Simulation summary

As on Ga's site with added H near the interface of Al2O3 on As-terminated In0.5Ga0.5As(001), 2.3 Å into the In$_{0.5}$Ga$_{0.5}$As from its upper (001) interface with Al$_{2}$O$_{3}$, arsenic-terminated (interface 1) | hybrid DFT (HSE06) (remark: one site in one model; not checked against measurements) | H passivation (binding) energy vs. interstitial H at 9.1 Å depth in In$_{0.5}$Ga$_{0.5}$As, E$_{F}$ − E$_{VBM}$ = 0 in In$_{0.5}$Ga$_{0.5}$As, positive if bound: 0.85 eV | energy gained by moving H from an interstitial site 9.1 Å into In$_{0.5}$Ga$_{0.5}$As to the bound site, E$_{F}$ at the gap centre of In$_{0.5}$Ga$_{0.5}$As: 1.06 eV | E$_{b}$ (positive = bound) vs. H_i at 9.1 Å depth in In$_{0.5}$Ga$_{0.5}$As, E$_{F}$ = E$_{CBM}$ of In$_{0.5}$Ga$_{0.5}$As: 1.06 eV